Compound & Space group & Case & Functional & Remark & Result \\
\hline
orthorhombic sodium thallide (NaTl) & No. 63 & DFT structure at the r2SCAN level, a axis longest and c shortest & LAK & - & G/A (ballistic) across (001) 0.479 ×10¹⁵ S/m²; G/A (ballistic) across (100) 0.254 ×10¹⁵ S/m²; G/A (ballistic) across (010) 0.524 ×10¹⁵ S/m²; G/A (ballistic) across (110) 0.450 ×10¹⁵ S/m²; G/A (ballistic) across (101) 0.461 ×10¹⁵ S/m²; G/A (ballistic) across (011) 0.485 ×10¹⁵ S/m² \\
D019 ZrNi3 & P63/mmc & r2SCAN structure & DFT-HSE06 & - & G/A (ballistic) across (0001) 0.450 ×10¹⁵ S/m²; G/A (ballistic) across (10-10) 0.212 ×10¹⁵ S/m²; G/A (ballistic) across (11-20) 0.213 ×10¹⁵ S/m²; G/A (ballistic) across (10-11) 0.348 ×10¹⁵ S/m² \\
CsCl-type ruthenium aluminide & - & - & LAK & not checked against measurements & G/A (ballistic) across (001) 1.26 ×10¹⁵ S/m²; G/A (ballistic) across (110) 1.36 ×10¹⁵ S/m²; G/A (ballistic) across (111) 1.39 ×10¹⁵ S/m²; orientation-averaged ballistic conductance per unit area 1.34 ×10¹⁵ S/m² \\
tetragonal Cu$_6$Sr$_2$P$_5$ & No. 139 & crystal structure from r2SCAN & DFT-PBEsol & - & G/A (ballistic) across (001) 0.219 ×10¹⁵ S/m²; G/A (ballistic) across (100) 0.287 ×10¹⁵ S/m²; G/A (ballistic) across (110) 0.282 ×10¹⁵ S/m²; G/A (ballistic) across (101) 0.289 ×10¹⁵ S/m²; G/A (ballistic) across (111) 0.283 ×10¹⁵ S/m² \\
TiFe & Pm-3m & r2SCAN structure & DFT-r2SCAN & - & G/A (ballistic) across (001) 0.348 ×10¹⁵ S/m²; G/A (ballistic) across (110) 0.343 ×10¹⁵ S/m²; G/A (ballistic) across (111) 0.344 ×10¹⁵ S/m² \\
orthorhombic Zn$_2$Sr & No. 74 & structure optimized with r2SCAN, axes chosen so that b > c > a & DFT-PBEsol & - & G/A (ballistic) across (001) 0.401 ×10¹⁵ S/m²; G/A (ballistic) across (100) 0.394 ×10¹⁵ S/m²; G/A (ballistic) across (010) 0.388 ×10¹⁵ S/m²; G/A (ballistic) across (110) 0.392 ×10¹⁵ S/m²; G/A (ballistic) across (101) 0.392 ×10¹⁵ S/m²; G/A (ballistic) across (011) 0.388 ×10¹⁵ S/m² \\
orthorhombic CoZrP & No. 62 & r2SCAN cell and atomic positions, with c > a > b & r²SCAN + spin-orbit coupling & - & G/A (ballistic) across (001) 0.0558 ×10¹⁵ S/m²; G/A (ballistic) across (100) 0.0458 ×10¹⁵ S/m²; G/A (ballistic) across (010) 0.0713 ×10¹⁵ S/m²; G/A (ballistic) across (110) 0.0667 ×10¹⁵ S/m²; G/A (ballistic) across (101) 0.0537 ×10¹⁵ S/m²; G/A (ballistic) across (011) 0.0689 ×10¹⁵ S/m² \\
orthorhombic Rh$_3$LaSi$_2$ & No. 74 & geometry optimized at the r²SCAN level, axis convention c < a < b & DFT-HSE06 & - & G/A (ballistic) across (111) 0.182 ×10¹⁵ S/m² \\
beta1-ZnNi & - & - & r²SCAN + spin-orbit coupling & not checked against measurements & G/A (ballistic) across (001) 1.05 ×10¹⁵ S/m²; G/A (ballistic) across (100) 0.681 ×10¹⁵ S/m²; G/A (ballistic) across (110) 0.591 ×10¹⁵ S/m²; G/A (ballistic) across (101) 0.779 ×10¹⁵ S/m²; G/A (ballistic) across (111) 0.730 ×10¹⁵ S/m²; orientation-averaged ballistic conductance per unit area 0.763 ×10¹⁵ S/m² \\
CaAu & Cmcm & r2SCAN structure, axes a < c < b & DFT-PBEsol & - & G/A (ballistic) across (111) 0.563 ×10¹⁵ S/m² \\
SrAu2Al2 & P4/nmm & r2SCAN structure & DFT-HSE06 & - & G/A (ballistic) across (001) 0.310 ×10¹⁵ S/m²; G/A (ballistic) across (100) 0.635 ×10¹⁵ S/m²; G/A (ballistic) across (110) 0.604 ×10¹⁵ S/m²; G/A (ballistic) across (101) 0.612 ×10¹⁵ S/m²; G/A (ballistic) across (111) 0.593 ×10¹⁵ S/m² \\
orthorhombic Sn$_4$Cu$_4$Y$_3$ & No. 71 & relaxed using the r2SCAN functional, a the shortest axis and c the longest & LAK & - & G/A (ballistic) across (001) 0.172 ×10¹⁵ S/m²; G/A (ballistic) across (100) 0.260 ×10¹⁵ S/m²; G/A (ballistic) across (010) 0.198 ×10¹⁵ S/m²; G/A (ballistic) across (110) 0.261 ×10¹⁵ S/m²; G/A (ballistic) across (101) 0.256 ×10¹⁵ S/m²; G/A (ballistic) across (011) 0.201 ×10¹⁵ S/m² \\